Simulation summary

Zr$_{3}$TiO in Pm-3m by SG4 -> density of states within about 0.4 eV of the Fermi energy 0.918 states/eV per atom
ScFeGe in P4/nmm, point defect Sc$_{\mathrm{Ge}}$[0], cell size N$_{atoms}$ = 24 by GGA-PBEsol -> density of states within about 0.4 eV of the Fermi energy 0.895 states/eV per atom, spin polarization ratio near the Fermi energy -28.10 %, total spin moment per cell 7.849 μB, maximum site-projected spin moment 1.364 μB